bare Co(0001) slab, surface Co atom (bonded to H and 9 Co, and to C of the adsorbate; level with the adsorbate-free surface's top heavy atom) beside the adsorbed product of the step NMe2* → MeN=CH2* + H* (earlier: NMe2 is adsorbed alone), coverage 1.19 per nm² by r2SCAN ΔSCF on r2SCAN+rVV10 geometries (remark: its lab check passed, but had no case like this; its calibration, in a metal, may not carry over; the product may have lower forms; about the mean of a spin-split line) -> EB(Co 2p3/2) (EF = 0, calibrated to one experimental line) 778.34 eV